Computed values

Ir (Fm-3m), free-standing 3.11 nm thick (111) film, 14 atomic layers, with 7.8 H atoms/nm² adsorbed in an ordered layer on the top face, 300 K, current along [10-1]; DFT (r2SCAN) (remark: not checked against measurements); ballistic conductance per unit width for a Fermi level shift of -0.2 eV 58.7 G₀/nm; ballistic conductance per unit width for a Fermi level shift of -0.1 eV 58.6 G₀/nm; ballistic conductance per unit width for a Fermi level shift of +0.1 eV 59.4 G₀/nm; ballistic conductance per unit width for a Fermi level shift of +0.2 eV 57.9 G₀/nm
ruthenium aluminide (Pm3̄m, #221), unsupported (111) film with a thickness of 1.12 nm, made, 13 atomic layers, both faces Al-terminated, with 6.5 Cl atoms/nm² adsorbed in an ordered layer on the top face, 300 K, current along [10-1]; DFT (r2SCAN) (remark: not checked against measurements); ballistic conductance per unit width 11.1 G₀/nm; conductance per unit cross-section in the ballistic limit 0.769 ×10¹⁵ S/m²; ballistic conductance per unit area normalised by its bulk value 0.565; relative conductivity σ/σ_bulk (constant-τ approximation, same τ for both) 0.290; G_bal/G_bal,clean along the same crystal direction 1.03
titanium nitride (Fm3̄m, #225), unsupported (111) film with a thickness of 0.61 nm, made, 5 atomic layers, both faces Ti-terminated, 300 K, current along [1-21]; PBEsol on rescaled r2SCAN geometries (remark: not checked against measurements); ballistic conductance per unit width 5.69 G₀/nm; conductance per unit cross-section in the ballistic limit 0.726 ×10¹⁵ S/m²; ballistic conductance per unit area normalised by its bulk value 0.560; relative conductivity σ/σ_bulk (constant-τ approximation, same τ for both) 0.219; ratio of majority-spin to total ballistic conductance 29 %
scandium trialuminide (Pm3̄m, #221), unsupported (110) film with a thickness of 0.72 nm, made, 5 atomic layers, both faces Al-terminated, with 4.2 H atoms/nm² adsorbed in an ordered layer on the top face, 300 K, current along [001]; DFT (r2SCAN) (remark: not checked against measurements); ballistic conductance per unit width for a Fermi level shift of -0.2 eV 5.79 G₀/nm; ballistic conductance per unit width for a Fermi level shift of -0.1 eV 6.38 G₀/nm; ballistic conductance per unit width for a Fermi level shift of +0.1 eV 6.34 G₀/nm; ballistic conductance per unit width for a Fermi level shift of +0.2 eV 5.90 G₀/nm
niobium arsenide (I4₁md, #109), unsupported (001) film with a thickness of 1.18 nm, made, 8 atomic layers, unlike faces with the top one Nb-terminated, with 8.3 H atoms/nm² adsorbed in an ordered layer on the top face, 300 K, current along the less conductive in-plane <100> axis; DFT (r2SCAN) (remark: not checked against measurements; magnetic here, unlike the bulk, perhaps spuriously; functionals differ widely on its moments); ballistic conductance per unit width 3.44 G₀/nm; conductance per unit cross-section in the ballistic limit 0.226 ×10¹⁵ S/m²; ballistic conductance per unit area normalised by its bulk value 4.49; relative conductivity σ/σ_bulk (constant-τ approximation, same τ for both) 2.80; ratio of majority-spin to total ballistic conductance 46 %; G_bal/G_bal,clean along the same crystal direction 0.904
IrAl (Pm3̄m, #221), unsupported (100) film with a thickness of 1.05 nm, made, 7 atomic layers, both faces Al-terminated, 300 K, current along [011]; PBEsol on rescaled r2SCAN geometries (remark: not checked against measurements); ballistic conductance per unit width 7.42 G₀/nm; conductance per unit cross-section in the ballistic limit 0.549 ×10¹⁵ S/m²; ballistic conductance per unit area normalised by its bulk value 1.71; relative conductivity σ/σ_bulk (constant-τ approximation, same τ for both) 1.15; ratio of majority-spin to total ballistic conductance 58 %
copper (Fm3̄m, #225), unsupported (110) film with a thickness of 0.51 nm, made, 4 atomic layers, 300 K, current along [001]; PBEsol on rescaled r2SCAN geometries (remark: not checked against measurements); ballistic conductance per unit width 7.53 G₀/nm; conductance per unit cross-section in the ballistic limit 1.16 ×10¹⁵ S/m²; ballistic conductance per unit area normalised by its bulk value 1.04; relative conductivity σ/σ_bulk (constant-τ approximation, same τ for both) 0.906
NiAl (Pm-3m), free-standing 0.72 nm thick (100) film, 5 atomic layers, both faces Al-terminated, with 6.1 O atoms/nm² adsorbed in an ordered layer on the top face, 300 K, current along [010]; RPBE on rescaled r2SCAN geometries (remark: not checked against measurements); ballistic conductance per unit width 7.62 G₀/nm; conductance per unit cross-section in the ballistic limit 0.810 ×10¹⁵ S/m²; ballistic conductance per unit area normalised by its bulk value 0.839; relative conductivity σ/σ_bulk (constant-τ approximation, same τ for both) 0.583
nickel disilicide (Fm3̄m, #225), unsupported (100) film with a thickness of 0.72 nm, made, 5 atomic layers, both faces Si-terminated, 300 K, current along [001]; DFT (r2SCAN) (remark: not checked against measurements); ballistic conductance per unit width 9.66 G₀/nm; conductance per unit cross-section in the ballistic limit 1.04 ×10¹⁵ S/m²; ballistic conductance per unit area normalised by its bulk value 2.00; relative conductivity σ/σ_bulk (constant-τ approximation, same τ for both) 2.37
Rh (Fm-3m), free-standing 1.71 nm thick (100) film, 9 atomic layers, 300 K, current along [001]; PBEsol on rescaled r2SCAN geometries (remark: not checked against measurements); ballistic conductance per unit width 41.1 G₀/nm; conductance per unit cross-section in the ballistic limit 1.87 ×10¹⁵ S/m²; ballistic conductance per unit area normalised by its bulk value 0.783; relative conductivity σ/σ_bulk (constant-τ approximation, same τ for both) 0.600
molybdenum (Im3̄m, #229), unsupported (110) film with a thickness of 0.89 nm, made, 4 atomic layers, 300 K, current along [001]; PBEsol + non-self-consistent spin-orbit coupling on rescaled r2SCAN geometries (remark: not checked against measurements); ballistic conductance per unit width 19.8 G₀/nm; conductance per unit cross-section in the ballistic limit 1.73 ×10¹⁵ S/m²; ballistic conductance per unit area normalised by its bulk value 1.34; relative conductivity σ/σ_bulk (constant-τ approximation, same τ for both) 1.11
ruthenium (P6₃/mmc, #194), unsupported (0001) film with a thickness of 1.71 nm, made, 8 atomic layers, with 7.9 O atoms/nm² adsorbed in an ordered layer on the top face, 300 K, current along [11-20]; RPBE on rescaled r2SCAN geometries (remark: not checked against measurements); ballistic conductance per unit width for a Fermi level shift of -0.2 eV 27.1 G₀/nm; ballistic conductance per unit width for a Fermi level shift of -0.1 eV 26.8 G₀/nm; ballistic conductance per unit width for a Fermi level shift of +0.1 eV 28.3 G₀/nm; ballistic conductance per unit width for a Fermi level shift of +0.2 eV 28.8 G₀/nm
tantalum phosphide (I4₁md, #109), unsupported (112) film with a thickness of 0.65 nm, made, 6 atomic layers, unlike faces with the top one Ta-terminated, 300 K, current along [1-10]; RPBE on rescaled r2SCAN geometries (remark: not checked against measurements; functionals differ widely on its moments); ballistic conductance per unit width for a Fermi level shift of -0.2 eV 2.97 G₀/nm; ballistic conductance per unit width for a Fermi level shift of -0.1 eV 3.61 G₀/nm; ballistic conductance per unit width for a Fermi level shift of +0.1 eV 3.65 G₀/nm; ballistic conductance per unit width for a Fermi level shift of +0.2 eV 3.52 G₀/nm
cobalt disilicide (Fm3̄m, #225), unsupported (111) film with a thickness of 0.61 nm, made, 6 atomic layers, both faces Si-terminated and cut 0.77 Å above the next Co layer, with 8.2 H atoms/nm² adsorbed in an ordered layer on the top face, 300 K, current along [1-21]; PBEsol on rescaled r2SCAN geometries (remark: not checked against measurements); ballistic conductance per unit width 4.11 G₀/nm; conductance per unit cross-section in the ballistic limit 0.519 ×10¹⁵ S/m²; ballistic conductance per unit area normalised by its bulk value 0.633; relative conductivity σ/σ_bulk (constant-τ approximation, same τ for both) 0.680; G_bal/G_bal,clean along the same crystal direction 0.503
cobalt aluminide (Pm3̄m, #221), unsupported (100) film with a thickness of 1.27 nm, made, 9 atomic layers, both faces Al-terminated, 300 K, current along [010]; RPBE on rescaled PBEsol geometries (remark: not checked against measurements); ballistic conductance per unit width 9.77 G₀/nm; conductance per unit cross-section in the ballistic limit 0.586 ×10¹⁵ S/m²; ballistic conductance per unit area normalised by its bulk value 1.25; relative conductivity σ/σ_bulk (constant-τ approximation, same τ for both) 1.35; ratio of majority-spin to total ballistic conductance 77 %
tungsten (Im3̄m, #229), unsupported (110) film with a thickness of 1.12 nm, made, 5 atomic layers, 300 K, current along [1-1-1]; DFT (r2SCAN) (remark: not checked against measurements); ballistic conductance per unit width 16.4 G₀/nm; conductance per unit cross-section in the ballistic limit 1.13 ×10¹⁵ S/m²; ballistic conductance per unit area normalised by its bulk value 1.36; relative conductivity σ/σ_bulk (constant-τ approximation, same τ for both) 1.04